Na3LiAg4F8 (C2/m) by r2SCAN meta-GGA → electron effective mass in a direction tilted 13 degrees from the perpendicular to the ab plane 0.62 mₑ, effective mass of electrons along the crystallographic b axis 0.63 mₑ, me* at 13° from a 0.67 mₑ
monoclinic LiTl2TaS4 (No. 5) by r2SCAN+rVV10 → effective electron mass along c* 0.62 mₑ, a-axis electron effective mass 0.85 mₑ, effective mass of electrons along the crystallographic b axis 1.5 mₑ
K2(PF6)Br (C2/m) by r2SCAN meta-GGA → effective mass of electrons along the crystallographic b axis 0.48 mₑ, me* at 2° from a 0.50 mₑ, electron effective mass in a direction tilted 2 degrees from the perpendicular to the ab plane 0.65 mₑ
orthorhombic ReSbOF10 (No. 65) by r2SCAN+rVV10 → electron effective mass along c 33 mₑ
tetragonal Rb2K5O2I3 (No. 139) by r2SCAN+rVV10 → ab-plane effective electron mass 0.35 mₑ, electron effective mass along c 0.39 mₑ
triclinic C7H9AuN4S2 (No. 2) by r2SCAN+rVV10 → electron effective mass at 4° from the b axis 0.72 mₑ, me* at 5° from a 10 mₑ, electron effective mass in a direction tilted 3 degrees from the perpendicular to the ab plane 29 mₑ
monoclinic C8H2Cl2O4Zn (No. 14) by r2SCAN+rVV10 → effective mass of electrons along the crystallographic b axis 2.5 mₑ, electron effective mass along c 4.1 mₑ
Fe2O(CO3)2 (C2/c) by r2SCAN+U+rVV10 → a-axis electron effective mass 9.0 mₑ, effective mass of electrons along the crystallographic b axis 21 mₑ
C2H4LiNaO5 (P-1) by r2SCAN+rVV10 → me* at 6° from a 1.4 mₑ, electron effective mass at 5° from the b axis 11 mₑ
rhombohedral KTl2ScCl6 (No. 148) by r2SCAN+rVV10 → ab-plane effective electron mass 4.8 mₑ, electron effective mass along c 3.5 mₑ
monoclinic Ra2AcNbO6 (No. 12) by r2SCAN meta-GGA → effective mass of electrons along the crystallographic b axis 0.56 mₑ, me* at 8° from c 0.61 mₑ, electron eff. mass (8° off the (100) normal) 2.6 mₑ
orthorhombic La3CrSe6 (No. 58) by r2SCAN+rVV10 → electron effective mass along c 0.37 mₑ, effective mass of electrons along the crystallographic b axis 0.64 mₑ, a-axis electron effective mass 0.71 mₑ
tetragonal TaVO4 (No. 109) by r2SCAN+U → ab-plane effective electron mass 3.0 mₑ, electron effective mass along c 10 mₑ
monoclinic KFePdO4 (No. 10) by r2SCAN+U → a-axis electron effective mass 1.5 mₑ, effective mass of electrons along the crystallographic b axis 1.6 mₑ, effective electron mass along c* 20 mₑ
monoclinic YNi2PaO6 (No. 14) by r2SCAN+U → effective mass of electrons along the crystallographic b axis 8.4 mₑ, electron eff. mass (12° off the (100) normal) 14 mₑ, me* at 12° from c 23 mₑ
monoclinic C6H2Cl3I (No. 14) by r2SCAN+rVV10 → me* at 3° from c 2.5 mₑ, effective mass of electrons along the crystallographic b axis 4.9 mₑ, electron eff. mass (3° off the (100) normal) 5.0 mₑ
Fe10OF19 (Amm2) by r2SCAN+U → a-axis electron effective mass 11 mₑ
monoclinic NaUO(PO4) (No. 15) by r2SCAN+U → electron effective mass along c 3.0 mₑ, effective mass of electrons along the crystallographic b axis 31 mₑ
orthorhombic Eu(BF4)Cl (No. 31) by r2SCAN meta-GGA → electron effective mass along c 1.2 mₑ, a-axis electron effective mass 1.4 mₑ, effective mass of electrons along the crystallographic b axis 2.4 mₑ
trigonal Ba3U2SnS9 (No. 164) by r2SCAN+rVV10 → ab-plane effective electron mass 9.5 mₑ, electron effective mass along c 9.1 mₑ
trigonal BaSr2Te3 (No. 164) by r2SCAN+rVV10 → ab-plane effective electron mass 0.37 mₑ, electron effective mass along c 0.38 mₑ
K2Mg(SO4)2·2H2O (P-1) by r2SCAN meta-GGA → electron effective mass me* at 12° to [111] 0.49 mₑ, electron effective mass me* at 8° to [11−1] 0.52 mₑ, me* at 15° from a 0.54 mₑ
trigonal EuB12H12 (No. 159) by r2SCAN meta-GGA → ab-plane effective electron mass 4.0 mₑ, electron effective mass along c 6.2 mₑ
monoclinic CoTeO4 (No. 10) by r2SCAN+U+rVV10 → effective mass of electrons along the crystallographic b axis 0.37 mₑ, me* at 10° from a 0.54 mₑ, electron effective mass in a direction tilted 10 degrees from the perpendicular to the ab plane 0.70 mₑ
monoclinic C13H18BF4NO2 (No. 4) by r2SCAN+rVV10 → a-axis electron effective mass 1.2 mₑ, effective mass of electrons along the crystallographic b axis 15 mₑ
Li2ScNpF8 (C2) by r2SCAN meta-GGA → effective mass of electrons along the crystallographic b axis 11 mₑ, electron effective mass me* at 3° to [10−1] 14 mₑ, electron effective mass in a direction tilted 22 degrees from the perpendicular to the ab plane 19 mₑ
orthorhombic ZnCoGeO4 (No. 63) by r2SCAN+U → electron effective mass along c 0.27 mₑ, effective mass of electrons along the crystallographic b axis 0.32 mₑ, a-axis electron effective mass 0.35 mₑ
triclinic C11H17N3O4S (No. 2) by r2SCAN+rVV10 → electron effective mass me* at 7° to [11−1] 2.0 mₑ, electron effective mass me* at 21° to [1−10] 9.2 mₑ, electron effective mass me* at 8° to [101] 36 mₑ
triclinic KHSe3 (No. 2) by r2SCAN+rVV10 → electron effective mass along [1−11] 0.16 mₑ, electron effective mass me* at 18° to [1−1−1] 1.0 mₑ, electron effective mass me* at 8° to [110] 7.8 mₑ
trigonal RaPtTeO6 (No. 149) by r2SCAN meta-GGA → ab-plane effective electron mass 1.3 mₑ, electron effective mass along c 7.0 mₑ
triclinic Rb2Ag2ZrSeS3 (No. 1) by r2SCAN+rVV10 → electron effective mass me* at 4° to [01−1] 0.38 mₑ, electron effective mass me* at 13° to [011] 0.41 mₑ, electron eff. mass (9° off the (100) normal) 0.51 mₑ
LiPuBr3 (P21/m) by r2SCAN+rVV10 → effective mass of electrons along the crystallographic b axis 6.7 mₑ, electron effective mass me* at 8° to [101] 33 mₑ